Calculated properties

Crystal, Symmetry, Method, Remark, Mixing energy relative to CoAg2Cu2 and CoIn2Cu2 in the I4/mmm structure [meV atom⁻¹]
Co2InAg3Cu4, Amm2, r²SCAN, doubtful: the cell and its end members may not have kept one structure, -34.02
orthorhombic Co2In3AgCu4, Amm2, MACE-MPA-0 (machine-learned potential), doubtful: the cell and its end members may not have kept one structure, -12.57